First-principles data

## LaPd2Ga(10-10) slab (space group No. 166), 7.6 Å film
r2SCAN+SOC results
D(E) averaged from about 0.2 eV below to about 0.2 eV above E_F: 0.612 states/eV per atom

## Ti3Ru2Au (space group P4/mmm)
DFT-r2SCAN results
D(E) averaged from about 0.2 eV below to about 0.2 eV above E_F: 0.706 states/eV per atom